Calculated properties

According to ωB97X-D3(BJ), MoCl$_{5}$ + PH$_{3}$ → Mo(PH$_{2}$)Cl$_{4}$ + HCl (gas-phase protonolysis) has a new Mo–P bond length in the first product of 2.35 Å, a Mayer bond order of the new Mo-P bond in the first product of 1.25, a Hirshfeld charge q(Mo) in the first product of 0.56 e, a H-Cl distance (new bond, second product) of 1.28 Å and a Mayer bond order of the second product's new hydrogen–chlorine bond of 0.99.